Simulation summary

formula & case & method & remark & result \\
\hline
a-HfO$_2$ with a surface OH coverage of 6.7 per nm² & reaction O-[C3H9Si]* + Hf(OtBu)4 → O-Hf(OtBu)3* + [C3H9Si]OtBu (Hf(OtBu)4 = tetrakis(tert-butoxo)hafnium) at a full inhibitor layer of (dimethylamino)trimethylsilane (bound by SiMe3(NMe2) + H* → SiC3H9* + C2H7N; 2.5 per nm²), surface cell area 1.19 nm², p = 10 Pa & transition-state theory on rev-vdW-DF2//r²SCAN+rVV10 & not checked against measurements; crowded by its periodic images; one patch of a glass that a learned potential made; with estimated vibrations & log10 of the net turnover frequency in s⁻¹ at 150 °C, neglecting competing reactions -23.5; log10 of the net turnover frequency in s⁻¹ at 250 °C, neglecting competing reactions -20.3; log10 of the net turnover frequency in s⁻¹ at 350 °C, neglecting competing reactions -18.1 \\
NiAl (110), bare & reaction Ru(EtCp)2 → C14H17Ru* + H* (by C-H scission; Ru(EtCp)2 = bis(ethylcyclopentadienyl)ruthenium) at a full inhibitor layer of butanethiol (bound by BuSH → C4H9S* + ½ H2; 6.5 per nm²), surface cell area 0.92 nm², p = 10 Pa & transition-state theory on optB88-vdW//r²SCAN+rVV10 & not checked against measurements; a surface atom is drawn up, over an unknown barrier; an inhibitor lifts off the surface, over an unknown barrier; crowded by its periodic images; from a constrained structure, not a true saddle; includes a rearrangement of the surface; its electronic state is in doubt; the final products' energy is unknown; with estimated vibrations & log10 of the net turnover frequency in s⁻¹ at 150 °C, neglecting competing reactions -25.9; log10 of the net turnover frequency in s⁻¹ at 250 °C, neglecting competing reactions -21.0; log10 of the net turnover frequency in s⁻¹ at 350 °C, neglecting competing reactions -17.7 \\
bare W(110) & reaction [C2H5O]* + MoF6 → F* + [C2H5O]MoF5* at a full inhibitor layer of ethanol (bound by EtOH → C2H5O* + ½ H2; 6.7 per nm²), less one molecule per cell,, 1.48 nm² cell, gas at 10 Pa & transition-state theory on r²SCAN+rVV10 & not checked against measurements; each molecule is taken to wait as the bound ion; from a constrained structure, not a true saddle; other bonds change too; the adsorbed precursor is ionized, so this holds only at about one per cell; the reference layer relaxed to a lower form; the top is only an upper limit; the top may be a constrained point on the way into the layer; with estimated vibrations & log10 of the net turnover frequency in s⁻¹ at 250 °C, neglecting competing reactions 4.1; log10 of the net turnover frequency in s⁻¹ at 400 °C, neglecting competing reactions 4.1; log10 of the net turnover frequency in s⁻¹ at 550 °C, neglecting competing reactions 4.1 \\
amorphous Si3N4 with 4.3 NH2 and 4.3 NH per nm² & reaction C4H7O2* + H2O → nPrCOOH + OH* at a full inhibitor layer of butanoic acid (bound by nPrCOOH + NH2* → C4H7O2* + NH3; 4.3 per nm²), 1.16 nm² cell & r²SCAN+rVV10 & this method missed its lab check on layers' densities and losses; a higher saddle may lie on the way; a lower path may exist; an unconfirmed saddle; its edge-sharing tetrahedra may be unusually reactive; one patch of a glass that a learned potential made; the slab has a lower form & E$_a$ from the adsorbed state 0.93 eV; apparent activation energy relative to the separated reactants 0.24 eV \\
amorphous WO$_3$ with 4.1 × 10¹⁴ OH/cm² (model of W native oxide) & reaction [C4H9O3P]H* + HfCl4 → [C4H9O3P]HfCl3* + HCl at a full inhibitor layer of butylphosphonic acid (bound by BuPO3H2 + OH* → PC4H10O3* + H2O; 1.4 per nm²), less one molecule per cell,, supercell area of 1.46 nm² & r²SCAN+rVV10 & one patch of a glass that a learned potential made & reacting H-Cl distance at the transition state 1.45 Å; reacting Hf-O distance at the transition state 2.21 Å; reacting O-H distance at the transition state 1.34 Å; reacting Hf-Cl distance at the transition state 2.69 Å \\
amorphous MoO3 with 4.1 OH per nm² (a model of molybdenum's native oxide), carrying the product of O-H* + MoO2(acac)2 → O-MoO2(acac)* + Hacac & reaction MoO2(acac)* + H2 → MoHO(OH)(acac)*, supercell area of 1.46 nm² & r²SCAN+rVV10 & one patch of a glass that a learned potential made; the precursor's own reaction is doubtful & QTAIM charge of the reacting Mo atom at the transition state 2.69 e; QTAIM charge of the reacting O atom at the transition state -0.90 e \\
amorphous Al2O3 with 7.2 OH per nm², carrying the product of O-H* + MoCp2H2 → O-MoH2(C5H5)* + CpH & H2 adsorbed, surface cell area 1.11 nm², p = 10 Pa & transition-state theory on HSE06-D3(BJ)//r²SCAN+rVV10 & not checked against measurements; one patch of a glass that a learned potential made; the slab has a lower form & log10 of the equilibrium fractional coverage of the molecular (non-dissociated) precursor state at 250 °C, ignoring its reactions -7.3 \\
a-SiO$_2$ with a surface OH coverage of 4.1 per nm² & reaction O-H* + HfCl4 → O-HfCl3* + HCl at a full inhibitor layer of (tert-butyl)(dimethylamino)dimethylsilane (bound by SiMe2(tBu)(NMe2) + H* → SiC6H15* + C2H7N; 2.1 per nm²), supercell area of 1.45 nm² & ωB97M-V//r²SCAN+rVV10 & not checked against measurements; one patch of a glass that a learned potential made; the slab has a lower form & apparent activation energy relative to the separated reactants -0.02 eV; E$_a$ from the adsorbed state 0.93 eV; change in transition-state energy due to the inhibitor (inhibited − uninhibited, most favorable site on each) 0.69 eV; reaction energy from the separated reactants to the adsorbed products -0.33 eV; reaction energy to the fully separated products, referenced to the separated reactants -0.09 eV \\
TiN (100), bare & reaction Mo(CO)6 → Mo(CO)5* + CO* at a full inhibitor layer of 3-hexyne (bound by hexyne → C6H9* + ½ H2; 2.8 per nm²), surface cell area 1.78 nm², p = 10 Pa & transition-state theory on optB88-vdW//r²SCAN+rVV10 & not checked against measurements; from a constrained structure, not a true saddle; its electronic state is in doubt; the product can fall back, so it assumes a further step that takes 1 s; with estimated vibrations & log10 of the net turnover frequency in s⁻¹ at 150 °C, neglecting competing reactions -16.5; log10 of the net turnover frequency in s⁻¹ at 250 °C, neglecting competing reactions -16.4; log10 of the net turnover frequency in s⁻¹ at 350 °C, neglecting competing reactions -16.3 \\
OH-terminated 4H-SiC(0001) (one OH per surface Si atom) & reaction O-H* + Hf(MeCp)2Me(OMe) → O-Hf(MeCp)2Me* + MeOH (Hf(MeCp)2Me(OMe) = methoxo(methyl)bis(methylcyclopentadienyl)hafnium), surface cell area 0.98 nm², p = 10 Pa & transition-state theory on r²SCAN+rVV10 & this method missed its lab check on sticking probabilities; on the hexagonally stacked one of this polytype's two terraces; with estimated vibrations & log10 of the pre-exponential factor for the reaction from the adsorbed state in s⁻¹ at 250 °C 10.4; log k (base 10, k in s⁻¹) for the surface reaction from the adsorbed state at 250 °C -5.6 \\
bare C54 TiSi$_2$(001) surface & reaction Hf(NMe2)4 → C8H23HfN4* + H* (by C-H scission; Hf(NMe2)4 = tetrakis(dimethylamido)hafnium) at a full inhibitor layer of ethanol (bound by EtOH → C2H5O* + H*; 5.1 per nm²), less one molecule per cell,, surface cell area 1.57 nm², p = 10 Pa & transition-state theory on optB88-vdW//r²SCAN+rVV10 & not checked against measurements; a lower path may exist; the inhibitors move aside, over an unknown barrier; the slab has a lower form; with estimated vibrations & activation energy of the reaction from the adsorbed state, from the local Arrhenius slope at 250 °C 1.65 eV; log k (base 10, k in s⁻¹) for the surface reaction from the adsorbed state at 250 °C -7.9; log10 of the reaction probability at 250 °C -19.0 \\
rutile SnO$_2$(110) bearing 4.7 on-top (terminal) OH and 4.7 bridging OH per square nanometre & reaction O-H* + MoF6 → O-MoF5* + HF, supercell area of 1.29 nm² & ωB97M-V//r²SCAN+rVV10 & not checked against measurements; sensitive to the slab's thickness & ΔE, separated reactants → separated products, annealed surface -0.50 eV \\
OH-terminated hexagonal La$_2$O$_3$(0001) at a coverage of 10.0 OH nm⁻² & reaction HfCl4 → HfCl3* + Cl* at a full inhibitor layer of butanethiol (bound by BuSH + OH* → C4H9S* + H2O; 5.8 per nm²), less one molecule per cell,, supercell area of 1.20 nm² & optB88-vdW//r²SCAN+rVV10 & not checked against measurements; other bonds change too; the inhibitors move aside, over an unknown barrier; the slab has a lower form; the surface has many forms, and lower ones may exist; the top may be a constrained point on the way into the layer & apparent activation energy relative to the separated reactants -0.13 eV; change in transition-state energy due to the inhibitor (inhibited − uninhibited, most favorable site on each) 2.78 eV \\
a-InGaZnO$_4$ with a surface OH coverage of 6.9 per nm² & tricarbonyl(trimethylenemethane)ruthenium adsorbed on a full inhibitor layer of aniline (bound by aniline + OH* → C6H6N* + H2O; 4.3 per nm²), less one molecule per cell,, supercell area of 1.16 nm² & rev-vdW-DF2//r²SCAN+rVV10 & not checked against measurements; one patch of a glass that a learned potential made; the slab has a lower form & non-dissociative adsorption energy (negative if bound) -0.57 eV \\
Cu (111), bare & reaction [C6H5N]H* + SiH2(NEt2)2 → [C6H5N]SiH2(NEt2)* + HNEt2 (SiH2(NEt2)2 = bis(diethylamino)silane) at a full inhibitor layer of aniline (bound by aniline → C6H6N* + ½ H2; 5.4 per nm²), less one molecule per cell,, supercell area of 1.48 nm² & r²SCAN+rVV10 & an unconfirmed saddle & shorter of the two reacting H-N distances at the TS 1.19 Å; longer reacting H–N bond distance at the saddle point 1.40 Å; shorter of the two reacting Si-N distances at the TS 1.82 Å; longer reacting Si–N bond distance at the saddle point 3.17 Å \\
amorphous TiO2 with 4.1 OH per nm², carrying the product of O-H* + MoO2(acac)2 → O-MoO2(acac)* + Hacac & reaction MoO2(acac)* + H2 → MoHO(OH)(acac)*, 1.46 nm² cell, gas at 10 Pa & transition-state theory on ωB97M-V//r²SCAN+rVV10 & not checked against measurements; one patch of a glass that a learned potential made; the precursor's own reaction is doubtful; with estimated vibrations & log k (base 10, k in s⁻¹) for the surface reaction from the adsorbed state at 250 °C -8.2 \\
bare Ru(0001) & reaction Ru(tmm)(CO)3 → C7H5O3Ru* + H* (by C-H scission; Ru(tmm)(CO)3 = tricarbonyl(trimethylenemethane)ruthenium) at a full inhibitor layer of imidazole (bound by imidazole → C3H3N2* + ½ H2; 4.4 per nm²), 1.57 nm² cell, gas at 10 Pa & transition-state theory on rev-vdW-DF2//r²SCAN+rVV10 & not checked against measurements; from a constrained structure, not a true saddle; the inhibitors move aside, over an unknown barrier; the top may be a constrained point on the way into the layer; with estimated vibrations & log k (base 10, k in s⁻¹) for the surface reaction from the adsorbed state at 250 °C 0.8; log10 of the rate constant of the reverse reaction in s⁻¹ at 250 °C 5.7; log10 of the reaction probability at 250 °C -12.2 \\
Mo (110), bare & reaction [C4H12O3Si]* + Mo(CO)6 → [C4H12O3Si]Mo(CO)5* + CO at a full inhibitor layer of butyltrihydroxysilane (bound by Si(nBu)(OH)3 → SiC4H11O3* + ½ H2; 5.2 per nm²), surface cell area 1.54 nm², p = 10 Pa & transition-state theory on r²SCAN+rVV10 & not checked against measurements; from a constrained structure, not a true saddle; the reference layer relaxed to a lower form; with estimated vibrations & activation energy of the reaction from the adsorbed state, from the local Arrhenius slope at 250 °C 4.73 eV; log10 of the pre-exponential factor for the reaction from the adsorbed state in s⁻¹ at 250 °C 9.0; log k (base 10, k in s⁻¹) for the surface reaction from the adsorbed state at 250 °C -36.6; log10 of the reaction probability at 250 °C -50.3 \\
clean CoSi$_2$(111) terminated by a Si-Co-Si trilayer & reaction [C6H5N]H* + Hf(NMe2)4 → [C6H5N]Hf(NMe2)3* + HNMe2 (Hf(NMe2)4 = tetrakis(dimethylamido)hafnium) at a full inhibitor layer of aniline (bound by aniline → C6H6N* + H*; 3.6 per nm²), less one molecule per cell,, surface cell area 1.10 nm², p = 10 Pa & transition-state theory on optB88-vdW//r²SCAN+rVV10 & not checked against measurements; an unconfirmed saddle; the true top may be higher; with estimated vibrations & activation energy of the reaction from the adsorbed state, from the local Arrhenius slope at 250 °C 0.78 eV; log k (base 10, k in s⁻¹) for the surface reaction from the adsorbed state at 250 °C -0.1; log10 of the reaction probability at 250 °C -8.6 \\
clean Ru(0001) compared with amorphous SiO$_2$ with an OH density of 4.1 nm⁻² & initial uptake of MoOCl4 with no inhibitor, gas-phase precursor at a pressure of 10 Pa & transition-state theory on rev-vdW-DF2//r²SCAN+rVV10 (no better than guessing on published processes) & this method missed its lab check on sticking probabilities; first steps on ideal surfaces, not a film's selectivity; one patch of a glass that a learned potential made; the slab has a lower form; this approach missed its lab check on selectivity; uptake on Ru(0001) may be too high & lg of the substrate-to-substrate uptake rate ratio, Ru(0001) divided by SiO$_2$, T = 250 °C 2.3; lg of the substrate-to-substrate uptake rate ratio, Ru(0001) divided by SiO$_2$, T = 400 °C 2.9; lg of the substrate-to-substrate uptake rate ratio, Ru(0001) divided by SiO$_2$, T = 550 °C 3.2 \\
wurtzite CoO(0001) with 5.7 bridging OH per nm² (a model of cobalt's native oxide) & reaction O-[C6H11]* + MoCl5 → O-MoCl4* + [C6H11]Cl* at a full inhibitor layer of 3-hexyne (bound by hexyne + H* → C6H11*; 2.8 per nm²), 1.40 nm² cell & r²SCAN+rVV10 & an unconfirmed saddle; other bonds change too & QTAIM charge of the reacting O atom at the transition state -0.86 e; QTAIM charge of the reacting C atom at the transition state 0.15 e; QTAIM charge of the reacting Mo atom at the transition state 2.20 e; QTAIM charge of the reacting Cl atom at the transition state -0.23 e \\
Si(100)-(2×1), with one NH2 and one H on each dimer, and every NH2 on the same side of the row & reaction Si-H* + Ru(tmm)(CO)3 → Si-Ru(CO)3(tmm·H)* (Ru(tmm)(CO)3 = tricarbonyl(trimethylenemethane)ruthenium) at a full inhibitor layer of butanethiol (bound by BuSH + NH2* → C4H9S* + NH3; 3.4 per nm²), less one molecule per cell,, 1.18 nm² cell & HSE06-D3(BJ)//r²SCAN+rVV10 & not checked against measurements; its electronic state is in doubt & apparent activation energy relative to the separated reactants 1.12 eV; E$_a$ from the adsorbed state 1.72 eV; change in transition-state energy due to the inhibitor (inhibited − uninhibited, most favorable site on each) -0.07 eV \\
disordered RuO2 layer on Ru(0001), with 3.8 OH per nm² (a model of ruthenium's native oxide) & reaction O-H* + HfCpCl3 → O-Hf(C5H5)Cl2* + HCl (HfCpCl3 = trichloro(cyclopentadienyl)hafnium), 1.57 nm² cell & RPBE//r²SCAN+rVV10 & not checked against measurements; its electronic state is in doubt; one patch of a glass that a learned potential made; other bonds change too & reaction energy to the fully separated products, referenced to the separated reactants 1.26 eV \\